Calculated properties

wurtsalt ZnZrN$_2$ was studied in r2SCAN, where its crystallographic density D$_x$ equals 6.24 g/cm3, its formation energy with respect to competing phases equals -57 meV atom⁻¹ and its cohesion energy equals 5.31 eV per atom.
Within r2SCAN+rVV10, ZrCoBi (space group F-43m) is found to have a crystallographic density D$_x$ of 10.20 g/cm3, a formation energy with respect to competing phases of -93 meV atom⁻¹ and a cohesion energy of 4.94 eV per atom.